Simulation summary

Cr migration by the vacancy mechanism in fcc Ir in Fm-3m (path: the lowest for long-range travel, on Ir's site, paired with a vacancy of Ir) was studied in r²SCAN (remark: a rival form or path lies close; the same calculation in PBEsol missed its lab check), where its lowest principal value of the saddle's elastic dipole less the ground state's orientation average (positive if it expands the crystal) equals -1.6 eV, its middle principal value of the saddle's elastic dipole less the ground state's orientation average (positive if it expands the crystal) equals 5.0 eV and its highest principal value of the saddle's elastic dipole less the ground state's orientation average (positive if it expands the crystal) equals 16.7 eV.
Within GGA-PBEsol, a La_Ga center in ZnInGaO₄ (IGZO) in #160 (ordered model, neutral) (remark: its small supercell probably lowers the symmetry) is found to have an on-site force constant of La (softest direction) of 17.1 eV/Å², an on-site force constant of La (intermediate direction) of 18.2 eV/Å² and an on-site force constant of La (stiffest direction) of 18.2 eV/Å².
Within r²SCAN on HSE06 geometries, a Bᵢ center in monoclinic hafnium dioxide (charge +2, spin 1/2, about C1 symmetry, nucleus: Hf with 7 O at 2.01 to 2.32 Å, 4.5 Å from the atom with the most spin) (remark: this charge is never the stable one) is found to have a net spin on the atom (in its Voronoi cell) of 0.011 electrons.
the gas-phase protonolysis TS for Al(CH₃)₃ + HI → Al(CH₃)₂I + CH₄ (singlet path) was studied in ωB97X-D3(BJ), where its Al-C distance (breaking bond) equals 2.03 Å, its Al-C Mayer bond order (breaking bond) equals 0.85, its H-I distance (breaking bond) equals 1.73 Å, its H-I Mayer bond order (breaking bond) equals 0.69, its Al-I distance (forming bond) equals 2.88 Å and its Al-I Mayer bond order (forming bond) equals 0.36.